compound  system  functional  Hirshfeld charge q(In) [e]  Hirshfeld charge on the NH2 ligand [e]  least positive Hirshfeld charge on one tert-butylamido ligand [e]  most positive Hirshfeld charge on one tert-butylamido ligand [e]  Hirshfeld spin on In  Hirshfeld spin population ρs(amido)
gaseous In(NH2)(NHtBu)2⁻  doublet, anion of: amidobis(tert-butylamido)indium  ωB97X-D3(BJ)  0.23  -0.34  -0.46  -0.43  0.67  0.10